Calculated properties

PET-OMat-S (machine-learned potential) run on YFe [P63/mmc] finished: lowest Γ-point phonon frequency excluding acoustic modes (imaginary reported as negative) = 52.91 1/cm
SevenNet-0 (machine-learned potential) run on Mn2PdNi6 [C2/m] finished: lowest Γ-point phonon frequency excluding acoustic modes (imaginary reported as negative) = 75.87 1/cm
DFT (PBEsol) run on Nb5C4N [R-3m] finished: lowest Γ-point phonon frequency excluding acoustic modes (imaginary reported as negative) = 106.0 1/cm
MACE-MPA-0 (machine-learned potential) run on Sr2AuBiO6 [C2/m] finished: lowest Γ-point phonon frequency excluding acoustic modes (imaginary reported as negative) = 64.51 1/cm
PET-MAD-S 1.6+D3(BJ) (machine-learned potential) run on HfSn2S4Se2 [Cm] finished: lowest Γ-point phonon frequency excluding acoustic modes (imaginary reported as negative) = 42.50 1/cm
r2SCAN meta-GGA run on NiCuAl2 [P4/mmm] finished: lowest Γ-point phonon frequency excluding acoustic modes (imaginary reported as negative) = 152.9 1/cm
SevenNet-l3i5 (machine-learned potential) run on RuCo4Cu4 [I4/mmm] finished: lowest Γ-point phonon frequency excluding acoustic modes (imaginary reported as negative) = 134.0 1/cm
MACE-MPA-0 (machine-learned potential) run on Al3B3As4Sb2 [P3m1] finished: lowest Γ-point phonon frequency excluding acoustic modes (imaginary reported as negative) = 34.22 1/cm
MACE-MPA-0 (machine-learned potential) run on Al4PNSb2 [I-42m] finished: lowest Γ-point phonon frequency excluding acoustic modes (imaginary reported as negative) = 57.20 1/cm
DFT (PBEsol) run on Hf3Ru4N7 [C2/m] finished: lowest Γ-point phonon frequency excluding acoustic modes (imaginary reported as negative) = -159.3 1/cm
DFT (PBEsol) run on Pb2CoPO6 [Fm-3m] finished: lowest Γ-point phonon frequency excluding acoustic modes (imaginary reported as negative) = 77.57 1/cm
HSE06 hybrid DFT run on NiPtSi4 [P21212] finished: lowest Γ-point phonon frequency excluding acoustic modes (imaginary reported as negative) = 69.89 1/cm